Calculated properties

| formula | method | remark | formation energy [eV/atom] |
|---|---|---|---|
| germanium-selenium glass (38 at.% Ge and 62 at.% Se) | r2SCAN+D3 | a learned potential made the glass | -0.183 |